First-principles data

According to r2SCAN+rVV10, Pt(111) on a Hf-ended SrHfO3(101) substrate (remark: this method failed a lab check: a work of adhesion's change between two substrates) has a work of separation of 1.47 J/m², a work of adhesion (capped at twice the metal surface energy) of 1.47 J/m² and an equilibrium wetting angle θ_eq of 108 degrees.